DFT results

In5P3S3 (Pm), Zn substituting for In (next to 1 P and 3 S), 1 in 15 | PBEsol (remark: doubtful: the moment doesn't fit the electron count, so bands are partly filled on this k-mesh) | net spin moment of the cell: 0.667 μB | largest spin moment on one atom: 0.238 μB
(11-20)-oriented rhombohedral Fe2CoNi surface (R3m, #160), film thickness 3.7 Å | HSE06 | calculated band gap: 0.00 eV
(110)-oriented monoclinic Ti3Nb2Ru5 surface (P2/m, #10), film thickness 5.6 Å | HISS | density of states within about 0.2 eV of the Fermi level: 0.487 states/eV per atom
CrSeI (P21/m) | TM (remark: doubtful: it includes the strain energy of another functional's geometry) | formation energy: -0.63 eV/atom
(10-11)-oriented hexagonal BaFe2H6 surface (P6/mmm, #191), film thickness 12.3 Å | GAM | work function: 3.45 eV
(001)-oriented monoclinic Ni3Cu4 surface (C2/m, #12), film thickness 5.2 Å | PBEsol+DMFT | largest lasting moment of a d shell in the paramagnet: 0.482 μB | largest instantaneous moment of a d shell: 1.012 μB | mass enhancement of the quasiparticles: 2.716
(100)-oriented monoclinic RbAg3Se2 surface (C2/m, #12), film thickness 15.0 Å | SCAN+rVV10 | ionization potential: 4.07 eV
orthorhombic UWB4 (Cmmm, #65) | HSE06 (remark: doubtful: it includes the strain energy of another functional's geometry) | formation energy: -0.63 eV/atom
(100)-oriented monoclinic SnSeTe surface (C2/m, #12), film thickness 11.6 Å | PBEsol (remark: doubtful: the cell's symmetry or starting geometry may have kept it from a lower structure) | work function: 4.89 eV
cubic Ni4AuS8 (F-43m, #216) | TM | density of states within about 0.4 eV of the Fermi level: 0.546 states/eV per atom
A15 Ti3Pt, Ti-site Ge, 1 out of 24 | r2SCAN+SOC (remark: doubtful: it includes the strain energy of another functional's geometry) | substitution energy: -0.06 eV
Sr2RuRhO6 (R-3), Na substituting for Sr, 1 in 6 | MACE-MPA-0 (machine-learned potential) | substitution energy: 3.27 eV
tetragonal Cu4MnTe4 (I-42m, #121), Te-site Bi, 1 out of 16 | r2SCAN | density of states within about 0.4 eV of the Fermi level: 0.462 states/eV per atom | spin polarisation near the Fermi level: 18.86 % | net spin moment of the cell: 14.64 μB | largest spin moment on one atom: 4.140 μB
C2N2H5Cl (Cmc21), sheet, 2 layers | HSE06+D3 | height between the outermost atoms: 8.056 Å | mean spacing of the layers: 5.228 Å
tetragonal CaLa4Te5 (I4/mmm, #139), neutral La-on-Te antisite (next to 4 Ca and 2 La), 50-atom simulation cell | r2SCAN | density of states within about 0.4 eV of the Fermi level: 0.635 states/eV per atom
triclinic ordered PtSe1.8Te0.2 (P1, #1) | r2SCAN+rVV10 | lattice constant a: 3.766 Å | lattice constant b: 6.457 Å | lattice constant c: 14.05 Å
(010)-oriented monoclinic Pd4Au3Sn2 surface (C2/m, #12), film thickness 6.2 Å | PBEsol (remark: doubtful) | density of states within about 0.2 eV of the Fermi level: 0.379 states/eV per atom
(001)-oriented orthorhombic La3Ni3Ge2 surface (Cmcm, #63), film thickness 7.9 Å | BEEF-vdW (remark: doubtful: it includes the strain energy of another functional's geometry) | surface energy: 1.13 J/m2
rhombohedral Sc4Ag2CuAl (R-3m, #166), neutral Ag-on-Sc antisite (8-fold site), vs. pure elements, 32 atoms/cell | r2SCAN | formation energy: 0.98 eV
tetragonal FeIr4Al3 (P4/mmm, #123), neutral Fe vacancy, 32-atom simulation cell | HSE12s | density of states within about 0.4 eV of the Fermi level: 0.125 states/eV per atom | spin polarisation near the Fermi level: 7.49 % | net spin moment of the cell: 13.72 μB | largest spin moment on one atom: 3.896 μB
orthorhombic ordered ScSBr0.5I0.5 (Pmm2, #25), two-dimensional structure, 1-layer slab | HSE06+D3 | cleavage energy: 0.15 J/m2
(110)-oriented tetragonal Ba2IrAuGe surface (P4/nmm, #129), film thickness 8.7 Å | r2SCAN | work function: 2.61 eV
orthorhombic ordered Ba0.5Sr1.5Pt4GeSb3 (Fmm2, #42) | r2SCAN | mean distance from Sr to its 18 nearest neighbours: 3.566 Å
tetragonal TiVO4 (I4_1md, #109) | SevenNet-l3i5 (machine-learned potential) | transverse speed of sound in a polycrystal: 4.606 km/s | elastic Debye temperature: 701.0 K
Ru, substitutional Al, 1 out of 36 | r2SCAN | density of states within about 0.4 eV of the Fermi level: 0.811 states/eV per atom
monoclinic Cd4SnSTe2Se2 (C2/m, #12) | HSE06 | density of states within about 0.4 eV of the Fermi level: 0.083 states/eV per atom
orthorhombic La2Pt4Ga3Si (C222, #21), neutral Pt vacancy (site 3 of 3), vs. pure elements, 30 atoms/cell | PET-MAD-S 1.6 (machine-learned potential) | formation energy: 2.32 eV
(100)-oriented tetragonal CaPdPtGe2 surface (I-4m2, #119), film thickness 4.3 Å | r2SCAN+SOC | calculated band gap: 0.00 eV
(10-10)-oriented hexagonal Sc3Ru3BP2 surface (P-62m, #189), film thickness 11.3 Å | r2SCAN | mean distance to the nearest neighbour: 2.434 Å | distance between the film's outermost nuclei: 9.918 Å | shortest distance between two atoms: 2.269 Å
V4MoPt5 (P4/mmm), (110) surface, 7.6 Å film | PBEsol | work function: 4.87 eV
(11-20)-oriented trigonal ordered Cd0.75Hg0.25S0.5Te0.5 surface (P3m1, #156), film thickness 6.5 Å | HSE06 | mean distance to the nearest neighbour: 2.572 Å | distance between the film's outermost nuclei: 5.066 Å | shortest distance between two atoms: 2.461 Å
(001)-oriented monoclinic PdNi2Sn4 surface (C2/m, #12), film thickness 10.1 Å | PET-OMat-S (machine-learned potential) | surface energy: 0.84 J/m2